First-principles data

[HSE06 + Boltzmann transport with a constant mean free path] Li5Ni3N3 (space group P-62m), relaxed using the r2SCAN functional (remark: the same calculation in r2SCAN missed its lab check; a component's sign depends on the scattering that is assumed; so anisotropic that a polycrystal's value can lie far from the mean; numerically unsure, as it hardly conducts in one direction): ordinary weak-field Hall coefficient at 295 K (negative if electron-like) (field along a) = 0.082 ×10⁻¹⁰ m³/C, ordinary weak-field Hall coefficient at 295 K (negative if electron-like) (field along c) = -13.9 ×10⁻¹⁰ m³/C, ordinary weak-field Hall coefficient at 295 K (negative if electron-like) (averaged over directions) = -4.58 ×10⁻¹⁰ m³/C
[r2SCAN + Boltzmann transport with a constant mean free path] Nb7B6C3 (space group Cmmm), crystal structure from r2SCAN, cell edges a, c, b in order of increasing length (remark: this method missed its lab check; so anisotropic that a polycrystal's value can lie far from the mean): ordinary weak-field Hall coefficient at 295 K (negative if electron-like) (field along a) = -4.80 ×10⁻¹⁰ m³/C, ordinary weak-field Hall coefficient at 295 K (negative if electron-like) (field along b) = -7.83 ×10⁻¹⁰ m³/C, ordinary weak-field Hall coefficient at 295 K (negative if electron-like) (field along c) = -3.30 ×10⁻¹⁰ m³/C, ordinary weak-field Hall coefficient at 295 K (negative if electron-like) (averaged over directions) = -5.31 ×10⁻¹⁰ m³/C
[LAK + Boltzmann transport with a constant relaxation time] rock-salt TiC (space group Fm-3m), r2SCAN structure (remark: the same calculation in r2SCAN missed its lab check on Hall coefficients for a constant mean free path; the mean Hall coefficient's sign depends on the scattering that is assumed): ordinary weak-field Hall coefficient at 295 K (negative if electron-like) = -1.16 ×10⁻¹⁰ m³/C
[PBEsol + Boltzmann transport with a constant relaxation time] BaIrIn4 (space group Pmma), r2SCAN-optimized geometry with lattice parameters b < c < a (remark: the same calculation in r2SCAN missed its lab check on Hall coefficients for a constant mean free path): ordinary weak-field Hall coefficient at 295 K (negative if electron-like) (field along a) = 10.5 ×10⁻¹⁰ m³/C, ordinary weak-field Hall coefficient at 295 K (negative if electron-like) (field along b) = 15.8 ×10⁻¹⁰ m³/C, ordinary weak-field Hall coefficient at 295 K (negative if electron-like) (field along c) = 8.08 ×10⁻¹⁰ m³/C, ordinary weak-field Hall coefficient at 295 K (negative if electron-like) (averaged over directions) = 11.5 ×10⁻¹⁰ m³/C
[PBEsol + Boltzmann transport with a constant mean free path] Pd2In (space group Pnma), r2SCAN-relaxed structure, b < a < c (remark: the same calculation in r2SCAN missed its lab check; the mean Hall coefficient's sign depends on the scattering that is assumed; so anisotropic that a polycrystal's value can lie far from the mean): ordinary weak-field Hall coefficient at 295 K (negative if electron-like) (field along a) = 0.731 ×10⁻¹⁰ m³/C, ordinary weak-field Hall coefficient at 295 K (negative if electron-like) (field along b) = -2.93 ×10⁻¹⁰ m³/C, ordinary weak-field Hall coefficient at 295 K (negative if electron-like) (field along c) = 1.53 ×10⁻¹⁰ m³/C, ordinary weak-field Hall coefficient at 295 K (negative if electron-like) (averaged over directions) = -0.223 ×10⁻¹⁰ m³/C
[r2SCAN + Boltzmann transport with a constant mean free path] Ca3Ga5 (space group Cmcm), crystal structure from r²SCAN, cell edges a, b, c in order of increasing length (remark: this method missed its lab check; so anisotropic that a polycrystal's value can lie far from the mean): ordinary weak-field Hall coefficient at 295 K (negative if electron-like) (field along a) = -1.60 ×10⁻¹⁰ m³/C, ordinary weak-field Hall coefficient at 295 K (negative if electron-like) (field along b) = 8.20 ×10⁻¹⁰ m³/C, ordinary weak-field Hall coefficient at 295 K (negative if electron-like) (field along c) = 7.01 ×10⁻¹⁰ m³/C, ordinary weak-field Hall coefficient at 295 K (negative if electron-like) (averaged over directions) = 4.54 ×10⁻¹⁰ m³/C
[HSE06 + Boltzmann transport with a constant mean free path] TaH2 (space group Fm-3m), r2SCAN structure (remark: the same calculation in r2SCAN missed its lab check): ordinary weak-field Hall coefficient at 295 K (negative if electron-like) = -1.66 ×10⁻¹⁰ m³/C
[PBEsol + Boltzmann transport with a constant relaxation time] Ni2Ta9S6 (space group P-62m), r2SCAN structure (remark: the same calculation in r2SCAN missed its lab check on Hall coefficients for a constant mean free path; so anisotropic that a polycrystal's value can lie far from the mean): ordinary weak-field Hall coefficient at 295 K (negative if electron-like) (field along a) = 0.397 ×10⁻¹⁰ m³/C, ordinary weak-field Hall coefficient at 295 K (negative if electron-like) (field along c) = 35.4 ×10⁻¹⁰ m³/C, ordinary weak-field Hall coefficient at 295 K (negative if electron-like) (averaged over directions) = 12.1 ×10⁻¹⁰ m³/C
[HSE06 + Boltzmann transport with a constant relaxation time] SrCd2Ga2 (space group I4/mmm), relaxed using the r2SCAN functional (remark: the same calculation in r2SCAN missed its lab check on Hall coefficients for a constant mean free path): ordinary weak-field Hall coefficient at 295 K (negative if electron-like) (field along a) = 0.764 ×10⁻¹⁰ m³/C, ordinary weak-field Hall coefficient at 295 K (negative if electron-like) (field along c) = 0.087 ×10⁻¹⁰ m³/C, ordinary weak-field Hall coefficient at 295 K (negative if electron-like) (averaged over directions) = 0.538 ×10⁻¹⁰ m³/C
[r2SCAN + Boltzmann transport with a constant relaxation time] BaZnSi (space group P63/mmc), r2SCAN structure (remark: this method missed its lab check on Hall coefficients for a constant mean free path; the mean Hall coefficient's sign depends on the scattering that is assumed; so anisotropic that a polycrystal's value can lie far from the mean): ordinary weak-field Hall coefficient at 295 K (negative if electron-like) (field along a) = -12.7 ×10⁻¹⁰ m³/C, ordinary weak-field Hall coefficient at 295 K (negative if electron-like) (field along c) = 44.4 ×10⁻¹⁰ m³/C, ordinary weak-field Hall coefficient at 295 K (negative if electron-like) (averaged over directions) = 6.34 ×10⁻¹⁰ m³/C
[LAK + Boltzmann transport with a constant relaxation time] L21 Ni2NbAl, relaxed using the r2SCAN functional (remark: the same calculation in r2SCAN missed its lab check on Hall coefficients for a constant mean free path; the lattice has imaginary phonons at 295 K in one or more functionals): ordinary weak-field Hall coefficient at 295 K (negative if electron-like) = 1.49 ×10⁻¹⁰ m³/C
[r2SCAN + Boltzmann transport with a constant relaxation time] LaGeI (space group P-3m1), relaxed using the r2SCAN functional (remark: this method missed its lab check on Hall coefficients for a constant mean free path; without dispersion, so weakly bound layers or chains may lie too far apart; so anisotropic that a polycrystal's value can lie far from the mean; numerically unsure, as it hardly conducts in one direction): ordinary weak-field Hall coefficient at 295 K (negative if electron-like) (field along a) = -3.27 ×10⁻¹⁰ m³/C, ordinary weak-field Hall coefficient at 295 K (negative if electron-like) (field along c) = -2.56 ×10⁻¹⁰ m³/C, ordinary weak-field Hall coefficient at 295 K (negative if electron-like) (averaged over directions) = -3.03 ×10⁻¹⁰ m³/C